Computed values

Si vacancy near the interface of nitrided SiO2 on 4H-SiC(11-20), d = 2.2 Å into 4H-SiC from interface 1 | HSE06 (remark: one site in one model; shallow levels aren't counted; a nearby site is lower; a lower state of another sort isn't counted; the defect moves or rebonds away from this site; includes a wider rearrangement of the stack) | most stable defect charge state at the valence-band edge of 4H-SiC: 2 e | stable charge state at the CBM of 4H-SiC: -3 e